DFT results

We ran r²SCAN+rVV10 on Mo3V2O14 (No. 5) and found that its formation energy per atom is -2.16 eV per atom.
We ran HSE on Zr2N2Te (No. 194) and found that its formation energy per atom is -1.58 eV per atom.